{"compound": "monoclinic CaAl2O4", "space_group": "#11", "system": "bromine-for-oxygen substitution (Br_O) (site 3 of 4), substituted fraction x = 1/16", "method": "HSE06", "lattice constant a [Å]": 5.681, "lattice constant b [Å]": 3.801, "lattice constant c [Å]": 7.410, "mean distance from the doped site to its 2 nearest neighbours [Å]": 2.466, "change in volume per atom [%]": 8.216}
{"compound": "MnZnGa2", "space_group": "P4/mmm", "system": "Mg substituting for Mn, 1 in 8", "method": "PBEsol", "lattice constant a [Å]": 3.879, "lattice constant c [Å]": 3.777, "mean distance from the doped site to its 12 nearest neighbours [Å]": 2.774, "change in volume per atom [%]": 2.377}
{"compound": "trigonal InGaAl4P6", "space_group": "#156", "method": "r²SCAN", "lattice constant a [Å]": 3.918, "lattice constant c [Å]": 19.24}
{"compound": "Ba3SrNb2O9", "space_group": "P-3m1", "system": "Sc substituting for Nb, 1 in 4", "method": "HSE06", "lattice constant a [Å]": 5.916, "lattice constant c [Å]": 7.851, "change in volume per atom [%]": 1.444}
{"compound": "hexagonal Cu6AuSn", "space_group": "#187", "method": "r²SCAN", "lattice constant a [Å]": 5.355, "lattice constant c [Å]": 4.342, "density [g/cm³]": 10.73, "mean distance to the nearest neighbour [Å]": 2.589, "mean distance from Cu to its 12 nearest neighbours [Å]": 2.665}
{"compound": "orthorhombic ScAsS3", "space_group": "#62", "system": "tin-for-arsenic substitution (Sn_As), substituted fraction x = 1/8", "method": "r2SCAN+D3(BJ)", "lattice constant a [Å]": 9.515, "lattice constant b [Å]": 3.639, "lattice constant c [Å]": 12.70, "mean distance from the doped site to its 3 nearest neighbours [Å]": 2.574, "change in volume per atom [%]": -0.293}
{"compound": "tetragonal TiAu4Zn3", "space_group": "#123", "system": "copper-for-gold substitution (Cu_Au), substituted fraction x = 1/16", "method": "r²SCAN", "lattice constant a [Å]": 4.402, "lattice constant c [Å]": 6.536, "mean distance from the doped site to its 8 nearest neighbours [Å]": 2.691, "change in volume per atom [%]": -1.060}
{"compound": "D024 TiPt3", "space_group": "P63/mmc", "system": "Rh substituting for Ti (site 2 of 2), 1 in 12", "method": "r²SCAN", "lattice constant a [Å]": 5.550, "lattice constant c [Å]": 9.039, "mean distance from the doped site to its 12 nearest neighbours [Å]": 2.809, "change in volume per atom [%]": -0.027}